Simulation summary

Within LDA, Pb2CdI6 [P-31m] (-2.25% biaxial strain in the (0001) plane, other dimensions held) (remark: without LO-TO splitting) is found to have a highest zone-center phonon of 134 cm⁻¹.